DFT results

Task: estimate the PBE0-D3(BJ) result for the gas-phase reaction Ir(Me-amd)(chd) → Ir(chd) + Me-amd (Me-amd: N,N'-dimethylacetamidinato, chd: 1,3-cyclohexadiene).
Answer: Ir-N distance to the leaving ligand in the reactant 2.067 Å, total Wiberg-Mayer bond order to the leaving ligand 0.88, Bader charge on the leaving ligand in the reactant -0.44 e and electronic dissociation energy to unrelaxed fragments 540 kJ/mol